Simulation summary

DFT-LDA gives the Au-Cu-In-Bi compound AuCu$_3$InBi (space group P-6m2, hexagonal) (remark: doubtful: it includes the strain energy of another functional's geometry) a formation energy per atom of 0.2 eV/atom. PET-MAD-S 1.6 (machine-learned potential) gives VWCN (space group Pmm2, orthorhombic) a volume per atom of 10 A^3/atom.